First-principles data

| Crystal | Case | Method | d$_{min}$(Mn–Al), q = +1 [Å] |
|---|---|---|---|
| aluminum antimonide (AlSb) | Mn interstitial | hybrid DFT (HSE06) | 2.61 |